DFT results

When AgScSnS₄ in Imma is calculated with r2SCAN meta-GGA, the E_f is -1.07 eV atom⁻¹.

When SrNiAuAg in R3m is calculated with DFT (PBEsol), the E_f is -0.18 eV atom⁻¹.

When ordered In₀.₅Ga₀.₅BN₂ in I-42m is calculated with DFT-LDA (remark: doubtful: it includes the strain energy of another functional's geometry), the E_f is -0.55 eV atom⁻¹.

When VW₂S₄ in C2/m is calculated with r2SCAN meta-GGA, the E_f is -0.83 eV atom⁻¹.

We ran MS2 on Cu₃VSe₃Te in R3m (remark: doubtful: it includes the strain energy of another functional's geometry) and found that its E_f is -0.37 eV atom⁻¹.

We ran DFT (PBEsol) on Pb₄CdSnSe₆ in P-3m1 and found that its E_f is -0.51 eV atom⁻¹.

We ran HSE06 hybrid DFT on MgPbSn₂Te₄ in P2/m (remark: doubtful: it includes the strain energy of another functional's geometry) and found that its E_f is -0.46 eV atom⁻¹.

When KIF₂ in P6₃/mmc is calculated with vdW-DF3-opt1, the E_f is -2.10 eV atom⁻¹.